DFT results

[r²SCAN] rhombohedral AlGa₃PSb₃ (space group R3m, #160), +1% biaxial strain in the (0001) plane: density of states N(E) averaged over approximately E_F ± 0.2 eV = 0.034 states/eV per atom, elastic strain energy = 2.042 meV atom⁻¹, average in-plane stress (σ_xx + σ_yy)/2 (tensile > 0) = 1.256 GPa
[LDA] tetragonal Al₄CuIr₅ (space group P4/mmm, #123), -1.5% biaxial strain in the (001) plane: density of states N(E) averaged over approximately E_F ± 0.2 eV = 0.281 states/eV per atom
[r²SCAN-L] 1T-palladium diselenide, started as octahedral (1T): density of states N(E) averaged over approximately E_F ± 0.2 eV = 0.404 states/eV per atom, average v_F = 5.155 10⁵ m/s
[mBEEF] rhombohedral RhNaF₆ (space group R3̄, #148) (remark: doubtful: the cells may be in different spin or electronic states, so their differences needn't come from the stated change): density of states N(E) averaged over approximately E_F ± 0.2 eV = 0.650 states/eV per atom
[MS-B86bl] hexagonal vanadium(IV) telluride (space group P6₃mc, #186): density of states N(E) averaged over approximately E_F ± 0.2 eV = 0.626 states/eV per atom, spin polarization ratio near the Fermi energy = 71.08 %, largest atomic spin magnetic moment = 1.541 μ_B
[LDA] 1T-TiS2 (space group P-3m1), +2% uniaxial strain along [0001], other dimensions held: density of states N(E) averaged over approximately E_F ± 0.2 eV = 0.227 states/eV per atom, average v_F = 3.702 10⁵ m/s, elastic strain energy = 1.247 meV atom⁻¹, σ_uniaxial (tensile > 0) = 1.212 GPa
[rSCAN] MAX-phase GaMo₂C, -2.4% uniaxial strain along [0001], other dimensions held: density of states N(E) averaged over approximately E_F ± 0.2 eV = 0.531 states/eV per atom
[r²SCAN] monoclinic Sn₂Ni₃Cu₂ (space group C2/m, #12), +1.5% biaxial strain in the (001) plane: density of states N(E) averaged over approximately E_F ± 0.2 eV = 0.573 states/eV per atom, elastic strain energy = 3.305 meV atom⁻¹, average in-plane stress (σ_xx + σ_yy)/2 (tensile > 0) = 2.267 GPa
[SCAN] monoclinic In₂NiCu₄Ag (space group Pm, #6): density of states N(E) averaged over approximately E_F ± 0.2 eV = 0.371 states/eV per atom
[HSE12s+SOC] tetragonal BiSc₄Se₃ (space group I4/mmm, #139): density of states N(E) averaged over approximately E_F ± 0.2 eV = 0.411 states/eV per atom
[HSE06] hexagonal RuCoTa (space group P6₃/mmc, #194): density of states N(E) averaged over approximately E_F ± 0.2 eV = 0.381 states/eV per atom, VRH shear modulus G = 132.2 GPa, polycrystalline Young's modulus (Hill) = 344.3 GPa, polycrystalline Poisson's ratio ν (Hill average) = 0.302, longitudinal sound velocity v_l (polycrystalline) = 5.766 km/s, speed of sound (shear waves, polycrystal) = 3.069 km/s
[HSE06] tetragonal SnNiCu₂ (space group P4/mmm, #123), -3% uniaxial strain along [110]: density of states N(E) averaged over approximately E_F ± 0.2 eV = 0.291 states/eV per atom, average v_F = 10.19 10⁵ m/s, σ_uniaxial (tensile > 0) = -6.944 GPa
[LDA] orthorhombic U₂KS₆ (space group Immm, #71): density of states N(E) averaged over approximately E_F ± 0.2 eV = 1.399 states/eV per atom, spin polarization ratio near the Fermi energy = 87.58 %, largest atomic spin magnetic moment = 1.697 μ_B
[r²SCAN+SOC] cubic AlAgPtRh (space group F4̄3m, #216), at 5 GPa: density of states N(E) averaged over approximately E_F ± 0.2 eV = 0.576 states/eV per atom, average v_F = 4.260 10⁵ m/s
[v2-sregTM] hexagonal InZr₄MgC₂ (space group P6̄m2, #187): density of states N(E) averaged over approximately E_F ± 0.2 eV = 0.603 states/eV per atom
[TASK] tetragonal niobium(IV) fluoride (space group I4/mmm, #139): density of states N(E) averaged over approximately E_F ± 0.2 eV = 0.320 states/eV per atom